Computed values

Compound, Space group, Case, Method, Result
Cu₂O₇Sr₄, P2₁/c, "temperature: 600, bands: hse06, doping: 19", "Boltzmann transport at a constant relaxation time (r²SCAN's bands fitted to HSE06's, with spin-orbit coupling)", "S (p = 10¹⁹ cm⁻³, T = 600 K, constant τ) 526 μV K⁻¹; conductivity mass of holes (p = 10¹⁹ cm⁻³, T = 600 K) 4.65 m_e; complexity factor at 600 K under 10¹⁹ cm⁻³ hole doping 0.5; (S²σ)_max for hole doping (CRTA, τ = 10 fs, T = 600 K) 10.0 μW/(cm K²); peak thermoelectric power factor (PF) for holes along the most favourable axis at 600 K with a constant relaxation time of 10 fs 17.2 μW/(cm K²); best-to-worst-axis S²σ ratio at 600 K, at the hole concentration that maximizes the best-axis S²σ 2.9"
BaCdO₂, Pnma, -, r2SCAN, mass density 6.91 g/cc; energy above the convex hull of competing phases -22 meV/atom; energy of cohesion 4.25 eV/atom